Computed values

## CaSi (No. 63), 0.2 at.% excess Ca
RPBE + dilute-defect thermodynamics results
remark: the same calculation in r2SCAN missed its lab check on diffusion in compounds
effective diffusion activation energy, Ca vacancy mechanism, c direction, 300 °C, including vacancy formation and migration: 3.57 eV
effective diffusion activation energy, Si vacancy mechanism, c direction, 300 °C, including vacancy formation and migration: 0.60 eV
Q_eff ∥ c (300 °C, Ca antisite-vacancy pair, formation + migration): 1.28 eV
effective Ea of diffusion by the divacancy mechanism at 300 °C, c direction, sum of formation and migration energies: 3.07 eV
c-axis effective activation energy for diffusion mediated by Ca interstitials at 300 °C, E_f + Em: 3.59 eV